Simulation summary

- La10In3Sb3 [P-62m]: HISS density of states within about 0.4 eV of the Fermi level 0.803 states/eV per atom
- HfTaB4 [P6/mmm], Sc substituting for Hf, 1 in 4: GGA-PBEsol substitution energy -0.5 eV
- Y2PbTe4 [C2/m], (001) surface, 13.6 Å film: GGA-PBEsol mean distance to the nearest neighbour 3.003 Å, distance between the film's outermost nuclei 12.23 Å, shortest distance between two atoms 2.964 Å
- VS (vanadium(II) sulfide) [Pnma], (010) face, slab thickness = 9.5 Å: r²SCAN mean distance to the nearest neighbour 2.268 Å, distance between the film's outermost nuclei 8.464 Å, shortest distance between two atoms 2.190 Å
- MgAg2GeS4 [I-4], P substituting for S, 1 in 16: r²SCAN substitution energy 2.0 eV
- TiSn3S5Se3 [P1], neutral S vacancy (site 5 of 5), 24-atom cell: rVV10 density of states within about 0.4 eV of the Fermi level 0.241 states/eV per atom
- Nb5Mo5Si6 [P1]: HSE density of states within about 0.4 eV of the Fermi level 0.438 states/eV per atom
- lanthanum ytterbium oxide perovskite: r²SCAN (remark: 4f levels left out) density of states within about 0.4 eV of the Fermi level 1.852 states/eV per atom
- (010) Sc3GaAlN5 surface [Imm2], slab thickness = 8.8 Å: SCAN+rVV10 electron affinity 3.0 eV
- Bi3SbSeTe5 [Cm], neutral vacant bismuth site (site 1 of 3), 30-atom simulation cell: rVV10 (remark: doubtful) net spin moment of the cell 0.979 μB, largest spin moment on one atom 0.140 μB
- InBi (indium monobismuthide) [P63mc], (11-20) face, slab thickness = 4.7 Å: r²SCAN ionization potential 4.8 eV
- WP2 [Cmc21], (100) surface, 6.3 Å film: HISS (remark: doubtful: it includes the strain energy of another functional's geometry) surface energy 2.9 J/m²
- (001) AgCuAu2Sn2 surface [Immm], slab thickness = 13.5 Å: GGA-PBEsol surface energy 0.8 J/m²
- HfZr2Se3Te3 [Cm], sheet, 2 layers: mBEEF density of states within about 0.2 eV of the Fermi level 0.153 states/eV per atom
- Sr2Rh3PtGa4 [P-4m2], Sn substituting for Ga (site 2 of 3), 1 in 16: HISS density of states within about 0.4 eV of the Fermi level 0.289 states/eV per atom
- TiSi7C8 [Cm], neutral C vacancy (site 1 of 8), 32-atom cell: r²SCAN mean outward shift of the defect site's first shell of neighbours 0.061 Å, largest shift of a host atom 0.120 Å